bare Ru(0001) surface, tetrakis(dimethylamido)hafnium adsorbed on a full inhibitor layer of pyridine (bound by pyridine → pyridine*; 2.5 per nm²), less one molecule per cell,, in-plane cell area 1.57 nm² by transition-state theory on rev-vdW-DF2//r2SCAN+rVV10 (remark: not checked against measurements; with estimated vibrations) => Arrhenius desorption activation energy of the intact molecule at 250 °C 0.89 eV, common logarithm of k_des in s⁻¹ for the molecularly adsorbed species leaving intact at 150 °C 8.5, common logarithm of k_des in s⁻¹ for the molecularly adsorbed species leaving intact at 250 °C 10.5, common logarithm of k_des in s⁻¹ for the molecularly adsorbed species leaving intact at 350 °C 11.9
amorphous Si3N4 film surface with NH2 and NH site densities of 4.3 and 4.3 nm⁻², respectively, SiH2I2 adsorbed, in-plane cell area 1.16 nm² by transition-state theory on HSE06-D3(BJ)//r2SCAN+rVV10 (remark: not checked against measurements; one patch of a glass that a learned potential made; the adsorbed molecule has a nearly broken bond; the slab has a lower form) => Arrhenius desorption activation energy of the intact molecule at 250 °C 1.21 eV, common logarithm of k_des in s⁻¹ for the molecularly adsorbed species leaving intact at 150 °C 3.3, common logarithm of k_des in s⁻¹ for the molecularly adsorbed species leaving intact at 250 °C 6.0, common logarithm of k_des in s⁻¹ for the molecularly adsorbed species leaving intact at 350 °C 7.9, common logarithm of k_des in s⁻¹ for the molecularly adsorbed species leaving intact at 450 °C 9.2